Computed values

- IrTiZr [No. 74]: r2SCAN meta-GGA distance from iridium to the furthest atom in its first coordination sphere 3.165 Å
- IrNiPd₄ [No. 38], ε_biax = -1.5% in the (001) plane: GGA-PBEsol distance from iridium to the furthest atom in its first coordination sphere 2.723 Å, lattice strain Δd/d_0 of the (001) planes 1.625 %